Computed values

r2SCAN+rVV10 on rescaled r2SCAN geometries predicts that O diffusing interstitially in tantalum nitride (space group #187) (remark: not checked against measurements; a lower path may have been missed) has an Em along [001] (no ZPE) of 4.18 eV and a ZPE-corrected migration barrier in the [001] direction (ZPE from r2SCAN) of 4.14 eV. RPBE on rescaled r2SCAN geometries gives P diffusing interstitially in copper dialuminide (space group #140) (remark: not checked against measurements) an Em along [001] (no ZPE) of 0.38 eV and a ZPE-corrected migration barrier in the [001] direction (ZPE from r2SCAN) of 0.36 eV. PBEsol on rescaled r2SCAN geometries predicts that N diffusing interstitially in ruthenium (space group #194) (remark: the same calculation in r2SCAN missed its lab check on diffusivities) has an Em along [001] (no ZPE) of 1.08 eV and a ZPE-corrected migration barrier in the [001] direction (ZPE from r2SCAN) of 1.09 eV.